Simulation summary

| compound | symmetry | method | remark | ΔEf [eV per atom] |
|---|---|---|---|---|
| ZrPb2S5Se | P3m1 | rVV10 | - | -0.61 |
| Y4SbS3 | I4/mmm | optB88-vdW | - | -2.04 |
| Ta2WB6 | R-3m | AM05 | - | -0.53 |
| Mn3Co5RuBi3 | Imm2 | PBEsol | - | 0.28 |
| Hg3Zn2Se2Te3 | R3m | PET-OMat-S (machine-learned potential) | - | -0.29 |
| BaIr2Co | R3m | r2SCAN | - | -0.16 |
| K2SnH6 | Fm-3m | HSE06 | doubtful: it includes the strain energy of another functional's geometry | 0.01 |
| MgHf2C | R3m | optB86b-vdW | doubtful: it includes the strain energy of another functional's geometry | -0.51 |
| HfGaAl2 | I4/mmm | PET-OMat-S (machine-learned potential) | - | -0.40 |
| MgZn5Se6 | Pmm2 | PET-OMAD-S+D3(BJ) (machine-learned potential) | - | -0.69 |
| In2Al5As4Bi3 | R3m | r²SCAN+SOC | doubtful: it includes the strain energy of another functional's geometry | -0.25 |
| Ti4CN2 | I-4m2 | SOGGA | - | -1.45 |
| Cu7Al | P-6m2 | LDA | doubtful: it includes the strain energy of another functional's geometry | -0.10 |
| Ba2HfS2Se2 | I4/mmm | WC | doubtful: it includes the strain energy of another functional's geometry | -1.95 |
| Ta2CN | P-3m1 | HSE06 | - | -0.64 |
| NbMoN2 | Pnnm | PBEsol | - | -0.91 |
| BaFe2PAs | I4mm | PBEsol | - | -0.77 |
| Hg7Se6Te | R3m | PBEsol | - | -0.19 |
| Ag2CuIn | Pmm2 | r2SCAN | doubtful: it relaxed to a cell whose proportions differ from the given one's by over 8% | 0.04 |
| Ag2Te2Se | C2/m | AM05 | - | 0.03 |
| CsVCl6 | C2/m | PBEsol | - | -1.33 |
| Ta5Sn | Cmmm | r²SCAN+D3(BJ) | - | -0.06 |
| Lu2Sc2N2O3 | Cm | LDA | doubtful: it includes the strain energy of another functional's geometry | -2.95 |
| Mo4Cr | I4/m | SevenNet-l3i5 (machine-learned potential) | - | 0.02 |